harmonic transition-state theory on rev-vdW-DF2 run on the reaction Ru(CH3)Cp(CO)2* → Ru(CH2)Cp(CO)2* + H* on Ru(0001) precovered with 6.3 CH3 per nm², 1.59 nm² cell (remark: this method missed its lab check on clean surfaces' barriers; the barrier may be too high, as the path starts above the reactants' lowest state; the layer rearranges into a higher form than its reference, and a lower one may exist; the search may have missed a lower arrangement of the layer; any barrier to entering the layer is left out; may be too fast, as any rise to the separated fragments isn't counted) finished: log10 of the probability of reaction per impinging gas molecule at 300 °C, provided the layer does not block it = -1.3
harmonic transition-state theory on rev-vdW-DF2 run on Mo(acac)3* → Mo(acac)2* + acac* step on molybdenum (110) bearing 1.1 adsorbed acetylacetonate per nm², 1.75 nm² cell, acac: acetylacetonate (remark: this method missed its lab check on clean surfaces' barriers; the barrier may be far too high, as the path may not begin at the reactant's lowest pose; the layer rearranges into a higher form than its reference, and a lower one may exist; close to its periodic image, so may depend on the cell's size; the search may have missed a lower arrangement of the layer; no saddle, and the path may rise further; may be too fast, as any rise to the separated fragments isn't counted) finished: log10 of the probability of reaction per impinging gas molecule at 300 °C, provided the layer does not block it = 0.0